First-principles data

Formula, Symmetry, Method, Result
tetragonal Rb3PaF8, I4/mmm, DFT-HSE06, calculated E_g 6.78 eV
C7H10N2O2, P-1, r²SCAN+rVV10, closest H–N contact distance 1.03 Å; closest C–H contact distance 1.09 Å; closest C–O contact distance 1.22 Å; closest C–N contact distance 1.34 Å
monoclinic Pt3Si, -, DFT-r2SCAN, n(Pt 5d) per atom summed over filled states 9.0; occupied Pt 5d band center relative to the Fermi level -3.85 eV; n(Si 3p) per atom summed over filled states 2.6; occupied Si 3p band center relative to the Fermi level -5.76 eV
monoclinic Tl2Cu3RuF12, C2/m, r²SCAN+U, n(Ru 4d) per atom summed over filled states 5.6; normalized first moment of the occupied Ru 4d projected density of states about the VBM -4.03 eV; n(F 2p) per atom summed over filled states 5.6; normalized first moment of the occupied F 2p projected density of states about the VBM -4.81 eV
cubic La12SnSi6, Im-3, DFT-r2SCAN, imaginary part of the dielectric constant due to interband transitions at 3 eV 11; imaginary part of the dielectric constant due to interband transitions at 5 eV 6.5
BaTi3(BO3)4, C2, r²SCAN+U shifted to the HSE06 gap, "calculated energy difference ΔE (absorption onset minus band gap) 0.00 eV; photon energy at which the direct absorption coefficient reaches 10 μm⁻¹ 1.57 eV; linear absorption coefficient (direct transitions, 589 nm) 0.00 per μm; maximum theoretical PV efficiency for a 0.5-micrometer-thick absorber (direct absorption only) 13.2 %"
tetragonal La2AuGa, P4/mmm, DFT-r2SCAN, CIE L* 82; CIELAB red-green coordinate a* 0.00; b* (CIELAB color) 2; metric chroma C*_ab 2
monoclinic Ti3Pd4In2, C2/m, DFT-r2SCAN, elastic constant C44 41.2 GPa; elastic constant C55 33.9 GPa; elastic constant C66 68.7 GPa; elastic constant C15 36.0 GPa; elastic constant C25 -34.1 GPa; elastic constant C35 -9.6 GPa